Computed values

Q: What does ωB97M-V//ωB97X-D3(BJ) give for gaseous W(NtBu)2 (name: bis(tert-butylimido)tungsten) (remark: spin-contaminated)?
A: The ground-state spin multiplicity is 1.

Task: estimate the ωB97M-V//ωB97X-D3(BJ) result for gaseous TiCl(OEt)⁺ (cation of: chloro(ethoxo)titanium).
Answer: ground-state spin multiplicity 2

Q: What does ωB97M-V//ωB97X-D3(BJ) give for gaseous OsOF2⁺ (cation of: difluorooxoosmium)?
A: The ground-state spin multiplicity is 2.

Task: estimate the ωB97M-V//ωB97X-D3(BJ) result for gaseous Cu(NH2)(acac)⁺ (cation of: (acetylacetonato)(amido)copper) (remark: a ground state's spin is unsure; spin-contaminated).
Answer: ground-state spin multiplicity 1

Task: estimate the ωB97M-V//ωB97X-D3(BJ) result for gaseous MoCp2H⁺ (cation of: bis(cyclopentadienyl)hydridomolybdenum).
Answer: ground-state spin multiplicity 3

Q: What does ωB97M-V//PBE0-D3(BJ) give for gaseous Pb(OtBu)2?
A: The ground-state spin multiplicity is 1.

Q: What does ωB97M-V//ωB97X-D3(BJ) give for gaseous Al(SH) (name: (sulfanyl)aluminium)?
A: The ground-state spin multiplicity is 1.

Task: estimate the ωB97M-V//ωB97X-D3(BJ) result for gaseous ZrCl(NH2)⁺ (cation of: amidochlorozirconium).
Answer: ground-state spin multiplicity 2

Task: estimate the ωB97M-V//ωB97X-D3(BJ) result for gaseous W(NH3) (name: amminetungsten).
Answer: ground-state spin multiplicity 5

Q: What does ωB97M-V//ωB97X-D3(BJ) give for gaseous InClBr⁺ (cation of: bromochloroindium)?
A: The ground-state spin multiplicity is 1.

Task: estimate the ωB97M-V//ωB97X-D3(BJ) result for gaseous Sc(SH) (name: (sulfanyl)scandium) (remark: a ground state's spin is unsure; spin-contaminated).
Answer: ground-state spin multiplicity 1

Q: What does ωB97M-V//PBE0-D3(BJ) give for gaseous Ir(guan)3 (guan: N,N'-diisopropyl-2-dimethylamidoguanidinato)?
A: The ground-state spin multiplicity is 1.

Q: What does ωB97M-V//PBE0-D3(BJ) give for gaseous FeCpCl(CO)2?
A: The ground-state spin multiplicity is 1.

Q: What does ωB97M-V//ωB97X-D3(BJ) give for gaseous Cu(OH)(Me-amd)⁻ (rearranged, anion of: (N,N'-dimethylacetamidinato)(hydroxo)copper)?
A: The ground-state spin multiplicity is 1.

Q: What does ωB97M-V//ωB97X-D3(BJ) give for gaseous Mo(N2)⁻ (anion of: (dinitrogen)molybdenum)?
A: The ground-state spin multiplicity is 6.

Task: estimate the ωB97M-V//ωB97X-D3(BJ) result for gaseous Rh(cyclo[CH2CH2CHCHCH2CHCHCH])Cp.
Answer: ground-state spin multiplicity 2

Task: estimate the ωB97M-V//ωB97X-D3(BJ) result for gaseous MoO2F⁺ (cation of: fluorodioxomolybdenum).
Answer: ground-state spin multiplicity 1

Task: estimate the ωB97M-V//ωB97X-D3(BJ) result for gaseous MoOCl(OH) (name: chloro(hydroxo)oxomolybdenum).
Answer: ground-state spin multiplicity 3

Task: estimate the ωB97M-V//ωB97X-D3(BJ) result for gaseous MoHBr3.
Answer: ground-state spin multiplicity 3

Q: What does ωB97M-V//ωB97X-D3(BJ) give for gaseous Mo(NMe2)⁺ (cation of: (dimethylamido)molybdenum)?
A: The ground-state spin multiplicity is 5.

Q: What does ωB97M-V//ωB97X-D3(BJ) give for gaseous MoBr2(CO)3⁻ (anion of: dibromotricarbonylmolybdenum)?
A: The ground-state spin multiplicity is 2.

Q: What does ωB97M-V//ωB97X-D3(BJ) give for gaseous CoCl2(NH3)⁺ (cation of: amminedichlorocobalt)?
A: The ground-state spin multiplicity is 5.

Q: What does ωB97M-V//ωB97X-D3(BJ) give for gaseous Ni(OH)⁻ (anion of: hydroxonickel) (remark: a ground state's spin is unsure)?
A: The ground-state spin multiplicity is 3.

Q: What does ωB97M-V//ωB97X-D3(BJ) give for gaseous Te(SiMe3)⁺ (cation of: (trimethylsilyl)tellurium)?
A: The ground-state spin multiplicity is 3.

Task: estimate the ωB97M-V//PBE0-D3(BJ) result for gaseous Ru(acac)3 (acac: acetylacetonate).
Answer: ground-state spin multiplicity 2

Q: What does ωB97M-V//ωB97X-D3(BJ) give for gaseous MoOCl(OMe)⁻ (anion of: chloro(methoxo)oxomolybdenum)?
A: The ground-state spin multiplicity is 2.

Task: estimate the ωB97M-V//ωB97X-D3(BJ) result for gaseous Co(MeCp)⁺ (cation of: (methylcyclopentadienyl)cobalt).
Answer: ground-state spin multiplicity 4

Q: What does ωB97M-V//ωB97X-D3(BJ) give for gaseous CrH2⁻ (anion of: chromium dihydride)?
A: The ground-state spin multiplicity is 6.

Task: estimate the ωB97M-V//PBE0-D3(BJ) result for gaseous Mn(allyl)2 (remark: a ground state's spin is unsure).
Answer: ground-state spin multiplicity 4

Task: estimate the ωB97M-V//ωB97X-D3(BJ) result for gaseous Ru(CH3O)(OH)F4 (remark: spin-contaminated).
Answer: ground-state spin multiplicity 3

Task: estimate the ωB97M-V//ωB97X-D3(BJ) result for gaseous W(NH2)2⁺ (cation of: diamidotungsten).
Answer: ground-state spin multiplicity 4

Task: estimate the ωB97M-V//ωB97X-D3(BJ) result for gaseous Ir(CO)(PH3)⁺ (cation of: carbonyl(phosphine)iridium).
Answer: ground-state spin multiplicity 1